{"compound": "tetragonal TiAl₃ (titanium trialuminide)", "space_group": "No. 139", "system": "vacancy-assisted Ir migration, Ir_Al + V_Al start, lowest-energy pair with Ir on the Ti site, rich limits from the elemental phases or spontaneous vacancy formation, competing phases ignored", "method": "r²SCAN", "remark": "this method missed its lab check; diffusion in real samples may be far faster", "activation energy for diffusion including vacancy formation in the titanium-rich limit [eV]": 3.10, "activation energy for diffusion including vacancy formation in the aluminum-rich limit [eV]": 3.68}
{"compound": "HfZrO₄ (HZO)", "space_group": "No. 7", "system": "(V_O + Hᵢ) complex, O site, CN = 1 Hf + 2 Zr, ⟨d⟩ = 2.11 Å, M = 0 μB (q = -1) and 1 μB (q = -2), metastable geometry for q = -1", "method": "HSE", "remark": "the host also self-traps holes; such energies were too low in their lab check", "vertical PL energy, valence band hole captured by the defect at q = -2 [eV]": 4.07}
{"compound": "ligand redistribution Ga(CH₃)₃(g) + GeH₄(g) → GaH(CH₃)₂(g) + GeH₃CH₃(g)", "method": "CCSD(T)//ωB97X-D3(BJ)", "remark": "not checked against measurements", "ΔH_rxn at 298 K [kJ/mol]": 6.5}
{"compound": "RuAl", "space_group": "Pm-3m", "system": "randomly placed interstitial B atoms, 6.1 per 100 lattice sites", "method": "GGA-PBEsol", "typical nearest-neighbour B–B separation [Å]": 3.65, "typical interatomic distance from boron to the closest aluminum atom [Å]": 2.00, "typical interatomic distance from boron to the closest ruthenium atom [Å]": 2.04, "typical nearest-neighbour Al–Al separation [Å]": 2.92, "typical interatomic distance from aluminum to the closest ruthenium atom [Å]": 2.55, "typical nearest-neighbour Ru–Ru separation [Å]": 2.90}
{"compound": "trigonal Ni₂Al₃", "space_group": "No. 164", "system": "unsupported nanowire of diameter 0.46 nm with its axis along [21̄1̄0], made, 5 atoms/cell, cell formula Al₃Ni₂, 300 K, I ∥ wire axis", "method": "RPBE on rescaled r2SCAN geometries", "remark": "not checked against measurements", "conductance in the ballistic limit [G₀]": 3.00, "ballistic electrical conductance divided by cross-section area [×10¹⁵ S/m²]": 1.33, "ballistic conductance per area normalized to the bulk value": 2.31, "conductivity relative to bulk at the same constant relaxation time": 2.64}
{"compound": "the gas-phase dissociation Si(OMe)3(Me-amd) → Si(OMe)3 + Me-amd", "system": "Me-amd: N,N'-dimethylacetamidinato", "method": "ωB97M-V//ωB97X-D3(BJ)", "remark": "not checked against measurements", "bond strength (BDE, 0 K) [eV]": 4.51}
{"compound": "dissociation of adsorbed Si₂H₆ into adsorbed SiH₃SiH₂ and H on F-precovered Mo(110) (7.1 F atoms per nm²)", "system": "lateral cell area: 1.12 nm²", "method": "RPBE//rev-vdW-DF2", "remark": "the layer rearranges into a higher form than its reference, and a lower one may exist; an adsorbate has partly split", "Ea,rev (from separately adsorbed products) [eV]": 0.22}
{"compound": "α-Ga2O3 (R-3c) with Ge on 3.12% of the Ga sites (1.3×10²¹ cm⁻³)", "system": "periodic array of neutral dopants, at the undoped r2SCAN lattice, no spin-orbit coupling", "method": "r²SCAN", "remark": "not checked against measurements", "folding-corrected band slope dE/dk at the Fermi surface relative to the undoped band's": 1, "Bloch spectral weight of the unfolded band at the Fermi level EF [%]": 95, "fraction of the band's weight on germanium at the Fermi surface [%]": 5.4, "replaced-atom character of the undoped band at the Fermi surface [%]": 1.6}
{"compound": "tetragonal NbP (niobium phosphide)", "space_group": "No. 109", "system": "NbAs structure, sheared on the (001) plane in the [110] direction, all other stresses zero", "method": "r²SCAN", "volume strain εV under 21% applied shear strain [%]": 1.2, "volume strain εV under 24.5% applied shear strain [%]": 1.5, "volume strain εV under 28% applied shear strain [%]": 1.5}
{"compound": "gaseous Cr(C6H6)⁻", "system": "sextet, in loosely held pieces, anion of: (benzene)chromium", "method": "ωB97X-D3(BJ)", "zero-point vibrational energy [eV]": 2.760}
{"compound": "H interstitial near the interface of SiO₂ on both c-plane faces of 4H-SiC (model no. 3)", "system": "2.3 Å into the 4H-SiC from interface 2, the C face, (000-1), of 4H-SiC against SiO2, bonded to 1 C at charge +1, bonded to 3 Si at charge -1", "method": "HSE", "remark": "one site in one model; its depth differs with its charge; this method missed its lab check", "effective electron correlation energy, U_eff, of the defect in charge state 0 [eV]": -1.27}
{"compound": "O-doped 2H-WSe₂ (P63/mmc, 6.25% of Se sites substituted, 2.0×10²¹ cm⁻³)", "system": "bulk layered material, ordered neutral dopants, lattice constants fixed at pristine r2SCAN+rVV10 values, SOC neglected", "method": "r2SCAN on r2SCAN+rVV10 geometries", "remark": "not checked against measurements", "ΔE of the lowest split CBM level (doped minus undoped) [eV]": -0.075, "spectral weight of the lowest level formed by splitting of the conduction band edge Ec [%]": 9, "doping-induced shift of the second-lowest level of the split conduction band edge [eV]": 0.074, "spectral weight (split conduction band edge, 2nd-lowest level) [%]": 48, "dopant-induced energy shift of the third-lowest level arising from conduction-band-edge splitting [eV]": 0.163, "third-lowest split CB-edge level spectral weight [%]": 16}